Task: estimate the HISS result for defect complex of an oxygen vacancy and an added nitrogen atom near the a-Al2O3/a-SiO2 heterointerface (0.6 Å into the a-Al2O3 from interface 1) (remark: one site in one model; includes a wider rearrangement of the stack; the same calculation in HSE06 missed its lab check).
Answer: thermodynamic transition level ε(0/-1) relative to the valence band maximum of amorphous Al2O3 4.01 eV